cubic VOs (No. 221) by r2SCAN → average DOS within approximately ±0.4 eV of the Fermi level 1.160 states/eV per atom